Task: estimate the TM result for the (100) face of Tl$_3$AgTe$_2$ [P2$_1$/c] (9.9 Å film).
Answer: ionization energy 4.43 eV

Task: estimate the DFT-HSE06 result for the (001) surface of SrY2F8 [C2] (10.3 Å film).
Answer: γ$_{surf}$ 0.44 J/m^2

Q: What does DFT-HSE06 give for the (110) face of Zr$_2$ScMg [Pmm2] (5.1 Å film)?
A: The electronic DOS in a window of about ±0.2 eV centered on the Fermi energy is 0.815 states/eV per atom.

Q: What does PBEsol+SOC give for CrLiBr$_4$ [P2/m]?
A: The maximum spin magnetic moment on a single atom is 2.933 Bohr magnetons and the largest single-atom μ$_{orb}$ (magnitude) is 0.030 Bohr magnetons.

Task: estimate the DFT-PBEsol result for Ag incorporated on the As sublattice (Ag$_\text{As}$) in Cu$_3$AsS$_4$ [P$\bar{4}$3m] (1 in 4).
Answer: electronic DOS in a window of about ±0.4 eV centered on the Fermi energy 0.528 states/eV per atom

Q: What does DFT-PBEsol give for NiSrBaF$_6$ [P3m1] (remark: doubtful: the cell and its end members may not have kept one structure)?
A: The energy of mixing ΔE$_{mix}$ (reference states: Ba$_2$NiF$_6$ and Sr$_2$NiF$_6$, both in space group P$\bar{3}$m1) is 12.21 meV atom⁻¹.

Task: estimate the TPSS result for Zn$_3$HgSe$_3$Te [Pm] (remark: doubtful: it includes the strain energy of another functional's geometry).
Answer: formation energy per atom -0.46 eV/atom

Task: estimate the DFT-PBEsol result for Al$_3$Cu$_3$Ir$_2$ [P3m1].
Answer: electronic DOS in a window of about ±0.4 eV centered on the Fermi energy 0.377 states/eV per atom